| formula | symmetry | method | result |
|---|---|---|---|
| In3 Ir2 Y2 | C2/m | r2SCAN | elastic constant C$_{46}$ -2.7 GPa |
| Ca1 Mg2 | Fd-3m | r2SCAN | elastic constant C$_{11}$ 53.3 GPa; elastic constant C$_{12}$ 20.8 GPa; elastic constant C$_{44}$ 28.7 GPa |
| Bi2 Hf1 Mg1 Pd2 | I-42d | r2SCAN | elastic constant C$_{11}$ 136 GPa; elastic constant C$_{12}$ 77.1 GPa; elastic constant C$_{13}$ 74.4 GPa; elastic constant C$_{33}$ 137 GPa; elastic constant C$_{44}$ 43.2 GPa; elastic constant C$_{66}$ 39.6 GPa |
| SrTiO3 | P21/m | r2SCAN | elastic constant C$_{44}$ 44.7 GPa; elastic constant C$_{55}$ 26.3 GPa; elastic constant C$_{66}$ 65.3 GPa; elastic constant C$_{15}$ -7.4 GPa; elastic constant C$_{25}$ -3.4 GPa; elastic constant C$_{35}$ 8.2 GPa |
| Ag1 Au1 Zr2 | P4mm | r2SCAN | elastic constant C$_{11}$ 175 GPa; elastic constant C$_{12}$ 102 GPa; elastic constant C$_{13}$ 103 GPa; elastic constant C$_{33}$ 181 GPa; elastic constant C$_{44}$ 75.0 GPa; elastic constant C$_{66}$ 74.1 GPa |
| Mg12 Sn7 Sr2 | P-6 | r2SCAN | elastic constant C$_{11}$ 90.2 GPa; elastic constant C$_{12}$ 26.4 GPa; elastic constant C$_{13}$ 21.5 GPa; elastic constant C$_{33}$ 91.6 GPa; elastic constant C$_{44}$ 21.1 GPa |
| C$_{10}$H$_{10}$CdCl$_{2}$N$_{2}$ | P2$_{1}$/c | r2SCAN+rVV10 | elastic constant C$_{44}$ 10.5 GPa; elastic constant C$_{55}$ 2.0 GPa; elastic constant C$_{66}$ 4.5 GPa; elastic constant C$_{15}$ 1.0 GPa; elastic constant C$_{25}$ 2.6 GPa; elastic constant C$_{35}$ 3.8 GPa |
| As4 Co3 Mn1 | P2/m | r2SCAN | elastic constant C$_{44}$ 47.9 GPa; elastic constant C$_{55}$ 79.3 GPa; elastic constant C$_{66}$ 81.4 GPa; elastic constant C$_{15}$ -2.4 GPa; elastic constant C$_{25}$ -3.2 GPa; elastic constant C$_{35}$ 6.5 GPa |
| Fe1 Mn3 Nb2 | P6$_{3}$/mmc | r2SCAN | elastic constant C$_{11}$ 273 GPa; elastic constant C$_{12}$ 80.5 GPa; elastic constant C$_{13}$ 77.5 GPa; elastic constant C$_{33}$ 245 GPa; elastic constant C$_{44}$ 101 GPa |
| kesterite-type Cu$_{2}$ZnSnS$_{4}$ | - | r2SCAN | elastic constant C$_{16}$ -0.3 GPa |
| Sr4AlGe3 | Pmm2 | r2SCAN | elastic constant C$_{44}$ 26.4 GPa; elastic constant C$_{55}$ 27.7 GPa; elastic constant C$_{66}$ 40.0 GPa |
| As1 La1 O1 | P2$_{1}$/m | r2SCAN | elastic constant C$_{46}$ 1.7 GPa |
| MgCr5S8 | I-4m2 | r2SCAN | elastic constant C$_{11}$ 150 GPa; elastic constant C$_{12}$ 68.5 GPa; elastic constant C$_{13}$ 71.1 GPa; elastic constant C$_{33}$ 88.2 GPa; elastic constant C$_{44}$ 41.8 GPa; elastic constant C$_{66}$ 37.1 GPa |
| Ag3 In9 Sr1 | C2/m | r2SCAN | elastic constant C$_{46}$ -4.0 GPa |
| Ga2 Mg6 Pt1 | P-62m | r2SCAN | elastic constant C$_{11}$ 118 GPa; elastic constant C$_{12}$ 34.5 GPa; elastic constant C$_{13}$ 40.4 GPa; elastic constant C$_{33}$ 64.1 GPa; elastic constant C$_{44}$ 34.4 GPa |
| Ag2 Ca3 Zn1 | Cmmm | r2SCAN | elastic constant C$_{44}$ 19.4 GPa; elastic constant C$_{55}$ 19.6 GPa; elastic constant C$_{66}$ 12.8 GPa |